Calculated properties

Formula  System  Theory  Remark  Transition-state energy relative to the gas-phase molecule and pristine glass [eV]
amorphous-phase Y₂Si₂O₇  reaction Si-O + NH3 → Si-NH2 + H-O of one molecule with one Si-O bond, one representative site: d(Si–O) = 1.64 Å, attacked Si neighbors 4 O, leaving O neighbors 2 Si + 1 Y, ∠Si–O–X = 101°, 121° from this bond  r²SCAN on r²SCAN+rVV10 geometries  barely checked against measurements; a learned potential made the glass; other bonds change too; probably about 0.2 eV too low, to judge by coupled cluster on molecules; the search is unsure in glasses with a metal; the highest of 2 saddles; includes a lasting rearrangement of the glass  2.69